DFT results

[ωB97X-D3(BJ)] transition state for the gas-phase silylation reaction Ta(CH₃)₃Cl₂ + SiH₄ → Ta(SiH₃)(CH₃)₂Cl₂ + CH₄, singlet pathway: length of the developing hydrogen–carbon bond = 1.50 Å, Mayer bond order (MBO) of the H–C bond being formed = 0.31
[ωB97X-D3(BJ)] product complex of the gas-phase silylation IrCp(CO)2 + SiH4 → Ir(SiH3)(CO)2 + CpH, singlet state: r(H–C) for the bond made in the reaction = 1.10 Å, Mayer bond order of the H–C bond formed in the reaction = 0.96